First-principles data

orthorhombic MoPt₂Si₃ [Pmc2₁], neutral Pt vacancy defect (5-fold site), 24-atom supercell, referenced to the pure elements | PBEsol | energy of formation: 2.59 eV
MoPt [P-6m2], neutral Mo-on-Pt antisite, under -1% of biaxial strain in the (0001) plane, 36-atom cell, Pt-rich | PBE (remark: doubtful: it includes the strain energy of another functional's geometry) | energy of formation: 0.57 eV
tetragonal CuMnAs [P4/nmm], neutral Mn vacancy defect, 24-atom supercell, referenced to the pure elements | MACE-MPA-0 (machine-learned potential) | energy of formation: -0.09 eV
InAlO3 [R3m], neutral In vacancy, 35-atom cell, from the pure elements | PBE+D3 (remark: doubtful: it includes the strain energy of another functional's geometry) | energy of formation: 7.71 eV
tetragonal Na₂Re₂AsP [P4mm], neutral antisite Re on the Na sublattice (next to 4 As, 4 Na, 1 P and 4 Re), (001) biaxial strain ε = +3%, 24-atom cell, relative to the pure elements | PBE | energy of formation: 2.75 eV
Hf2ZrTiO8 [I-42m], neutral Zr-on-Hf antisite, 24-atom cell, from the pure elements | r2SCAN (remark: doubtful: it includes the strain energy of another functional's geometry) | energy of formation: 0.34 eV
cubic Laves phase Mg₂La, neutral native Mg interstitial, La-rich limit, 24-atom supercell | r2SCAN | energy of formation: 2.11 eV
ScIn3Al2N6 [Cm], neutral In-on-Al antisite (site 2 of 2), 36-atom cell, from the pure elements | PBEsol | energy of formation: 2.59 eV
tetragonal AlGaP₂ [P4/mmm], neutral native P interstitial, 32-atom supercell, referenced to the pure elements | PBEsol | energy of formation: 1.23 eV
WMo3S7Se [P3m1], neutral Mo-on-W antisite, 48-atom cell, from the pure elements | SevenNet-0+D3(BJ) (machine-learned potential) | energy of formation: -0.05 eV
trigonal TiVRuC [P3̄m1], neutral C vacancy defect (next to 6 V), 32-atom supercell, referenced to the pure elements | LDA (remark: doubtful: it includes the strain energy of another functional's geometry) | energy of formation: 2.23 eV
1T-TiS2 [P-3m1], neutral Ti interstitial, under +1.5% of biaxial strain in the (0001) plane, 27-atom cell, Ti-rich | LDA (remark: doubtful: it includes the strain energy of another functional's geometry) | energy of formation: -3.38 eV
trigonal LiCrAsBr [P3m1], neutral As vacancy defect, 36-atom supercell, referenced to the pure elements | PBE | energy of formation: 1.96 eV
tetragonal CdZnS₂ [P4̄m2], neutral S vacancy defect, 32-atom supercell, referenced to the pure elements | r2SCAN | energy of formation: 2.99 eV
trigonal Sn₃Ge₅ [P3m1], neutral Sn vacancy defect (next to 4 Sn), Sn-rich limit, 32-atom supercell | PBE | energy of formation: 0.50 eV
monoclinic Ge₂SiN₄ [Cc], neutral Ge vacancy defect (site 2 of 2), 28-atom supercell, referenced to the pure elements | PET-OMat-S (machine-learned potential) | energy of formation: 7.66 eV
orthorhombic ZrTi₃O₈ [C222], neutral native Ti interstitial, 36-atom supercell, referenced to the pure elements | SevenNet-l3i5 (machine-learned potential) | energy of formation: -0.61 eV
trigonal W₂S₃Te [P3m1], neutral S vacancy defect (site 3 of 3), 24-atom supercell, referenced to the pure elements | PBE+D3(BJ) | energy of formation: 3.80 eV
hexagonal TaNb₃N₄ [P6̄m2], neutral N vacancy defect (next to 6 Nb), 32-atom supercell, referenced to the pure elements | PET-OMAD-S (machine-learned potential) | energy of formation: 2.32 eV
monoclinic Ga₅PAs₂Sb₂ [Cm], neutral antisite As on the Ga sublattice (site 3 of 5), 30-atom supercell, referenced to the pure elements | PBEsol | energy of formation: 1.50 eV
HfSn₂S₄Se₂, neutral antisite Se on the S sublattice (site 3 of 4) in a sheet, 27-atom supercell, referenced to the pure elements | PBE | energy of formation: 0.17 eV
monoclinic Ga₃Al₅Sb₈ [Cm], neutral antisite Al on the Sb sublattice (site 6 of 6), 32-atom supercell, referenced to the pure elements | revPBE+D3(BJ) (remark: doubtful: it includes the strain energy of another functional's geometry) | energy of formation: 1.90 eV
Zn2SiO4 [I-42d], neutral Zn interstitial, 28-atom cell, from the pure elements | AM05 (remark: doubtful: it includes the strain energy of another functional's geometry) | energy of formation: 3.72 eV
rhombohedral Sc₃AlO₆ [R3], neutral antisite Sc on the Al sublattice, 40-atom supercell, referenced to the pure elements | SevenNet-0 (machine-learned potential) | energy of formation: -1.36 eV